Computed values

We ran PBEsol on a neutral H interstitial in Li2HfF6 (P-31m) (27-atom cell) and found that its net spin moment of the cell is 1 μB.
We ran SG4 on a neutral Ag-on-Sn antisite (site 2 of 2) in AgSn2Sb3 (Cc) (36-atom cell, from the pure elements) (remark: doubtful: it includes the strain energy of another functional's geometry) and found that its formation energy is 0.78 eV.
When SrZn2 (P63/mmc, no. 194) is calculated with r2SCAN, the density of states within about 0.4 eV of the Fermi level is 0.486 states/eV per atom.
We ran rev-vdW-DF2 on a neutral Cu vacancy in BaCu2GeS4 (P3121) (24-atom cell, from the pure elements) (remark: doubtful: it includes the strain energy of another functional's geometry) and found that its formation energy is 0.86 eV.
When Al2WO6 (P-31m, no. 162) is calculated with r2SCAN50, the calculated widest gap near the Fermi level is 6.874 eV and the calculated gap between filled and empty levels is 6.874 eV.
When WCr(001) surface (P4/nmm, no. 129) (slab thickness = 18.0 Å) is calculated with HSE06, the density of states within about 0.2 eV of the Fermi level is 0.624 states/eV per atom.
We ran r2SCAN on a freestanding sheet of CrSeI (P21/m, no. 11) (2 ML) and found that its calculated band gap is 1.03 eV.
We ran r2SCAN+D3(BJ)-ATM on YAlCO (R-3m, no. 166) and found that its volume is 13.3 Å³/atom.
We ran r2SCAN on Ti13Nb3 (Amm2, no. 38) and found that its density of states within about 0.4 eV of the Fermi level is 1.304 states/eV per atom.
When MgBeSe2 (Cm, no. 8) is calculated with PBEsol (remark: doubtful), the hole mass (harmonic mean over directions) is 0.466 m_e.
We ran r2SCAN on the Fe_Mn defect in PdBi2MnO6 (R3, no. 146) (1/4 substitution) (remark: not the ground state) and found that its lattice constant a is 5.650 Å, its lattice constant c is 13.78 Å, its mean distance from the doped site to its 6 nearest neighbours is 2.006 Å and its change in volume per atom is 0.308 %.
We ran EV93 on Sr6S5Se (C2/m, no. 12) and found that its calculated widest gap near the Fermi level is 2.983 eV and its calculated gap between filled and empty levels is 2.983 eV.
We ran HSE06 on Al3B2As5(11-20) surface (R3m, no. 160) (slab thickness = 3.7 Å) and found that its calculated smallest direct gap is 1.799 eV.
When SrGeOSe2(100) surface (P212121, no. 19) (slab thickness = 4.6 Å) is calculated with HISS, the calculated smallest direct gap is 3.809 eV. When bulk SrGeOSe2 (orthorhombic, P212121) is measured, the band gap is 3.16 eV.
We ran revTPSS on a neutral As vacancy (site 1 of 3) in Al6PAs5 (P-4m2) (48-atom cell, from the pure elements) (remark: doubtful: it includes the strain energy of another functional's geometry) and found that its formation energy is 4.10 eV.
When Ca2Mg3Ga (R-3m) is calculated with PET-OMat-S (machine-learned potential), the bulk modulus is 31 GPa.
When PtSbTe (P213, no. 198) is calculated with HSE06, the density of states within about 0.4 eV of the Fermi level is 0.383 states/eV per atom.
We ran r2SCAN+rVV10 on the Co_Ni defect in Pt2NiZn (P4/mmm, no. 123) (1/8 substitution) and found that its density of states within about 0.4 eV of the Fermi level is 0.618 states/eV per atom, its spin polarisation near the Fermi level is -43.05 %, its net spin moment of the cell is 11.4 μB and its largest spin moment on one atom is 2.299 μB.
When a (001) slab of LaSe2 (lanthanum diselenide) (P21/c, no. 14) (slab thickness = 16.8 Å) is calculated with HSE06, the electron affinity is 3.53 eV.
When a freestanding sheet of BiSb2GaSe6 is calculated with LDA, the ionization potential is 5.35 eV.
When La2NiRuO6(010) surface (P21/c, no. 14) (slab thickness = 8.5 Å) is calculated with r2SCAN+rVV10, the largest spin moment on one atom is 1.624 μB.
We ran HSE06 on the V_O^0 defect (site 7 of 7) in Gd2CuS2Te2O14 (P-1, no. 2) (42-site supercell, all Δμ = 0 relative to the elemental phases) (remark: doubtful: it includes the strain energy of another functional's geometry) and found that its formation energy is 3.00 eV.
When vanadium substituting for Ta (13-fold site) in Ta3Mn (P4/mmm, no. 123) (1/24 substitution) is calculated with PBEsol, the density of states within about 0.4 eV of the Fermi level is 0.736 states/eV per atom.
We ran LDA on Y8Zn2In (C2/m, no. 12) (remark: doubtful: it includes the strain energy of another functional's geometry) and found that its formation energy is -0.18 eV/atom.